Simulation summary

Within DFT-r2SCAN, NiPtAg2O4 [P2/m] (+3% uniaxial strain along [010]) is found to have a lowest q = 0 optical phonon frequency ν_opt (minus sign if imaginary) of 16.10 cm⁻¹.
tetragonal BaPb2SnTe4 [No. 123] was studied in MACE-MPA-0 (machine-learned potential) (remark: without LO-TO splitting), where its highest-frequency Γ mode without LO–TO splitting equals 123 cm⁻¹.
gray tin (elemental tin) (+1% biaxial strain parallel to (111)) was studied in DFT-PBEsol, where its density of states N(E) averaged over approximately EF ± 0.2 eV equals 0.080 states/eV per atom, its strain energy per atom equals 1.462 meV atom⁻¹ and its mean biaxial stress (tension positive) equals 0.800 GPa.
trigonal TiTaNbRu3 [No. 156] was studied in PET-MAD-S 1.6 (machine-learned potential), where its elastic modulus C44 equals 72.78 GPa, its Poisson's ratio νH in the Hill approximation equals 0.316, its polycrystalline longitudinal elastic wave velocity vl equals 5.027 km s⁻¹, its transverse elastic wave velocity in the polycrystal equals 2.609 km s⁻¹ and its Debye temperature from elastic constants equals 348.6 K.
Within DFT-HSE06, tetragonal Y2CoPtB [No. 123] is found to have a calculated band gap of 0.00 eV.
Ag2ZnGeSe4 [I-42m] was studied in DFT-HSE06, where its volume per atom equals 25.2 Å³/atom.
Within MS1, hexagonal MnIn [No. 191] ([11-20] axis strained uniaxially by +2%) is found to have a density of states N(E) averaged over approximately EF ± 0.2 eV of 0.550 states/eV per atom, an electron spin polarization in an energy window around EF of -47.95 % and a largest on-site spin moment of 3.779 μB.
Within DFT-HSE06, MgHfZrIn [P2/m] is found to have a density of states N(E) averaged over approximately EF ± 0.4 eV of 0.640 states/eV per atom and a highest Gamma-point phonon wavenumber of the calculated cell of 269.4 cm⁻¹.
ScB3As4 [P-4m2] was studied in DFT-r2SCAN, where its volume per atom equals 16.3 Å³/atom.
Within r2SCAN+D3(BJ), rhombohedral CdPSe3 [No. 148] is found to have a unit cell dimension a of 6.516 Å, a cell length c of 20.19 Å, a crystal density of 5.104 g/cm^3 and a mean nearest-neighbour distance of 2.315 Å. When it is measured, a = 6.49 Å (rhombohedral) and the density is 5.12 g/cm³ (rhombohedral, experimental).
orthorhombic PbCd3Se3Te [No. 25] (+3% biaxial strain parallel to (010), zero out-of-plane strain) was studied in DFT-HSE06, where its calculated band gap equals 1.74 eV.
NbW2Si6 [C222] was studied in MS-B86bl, where its density of states N(E) averaged over approximately EF ± 0.2 eV equals 0.238 states/eV per atom.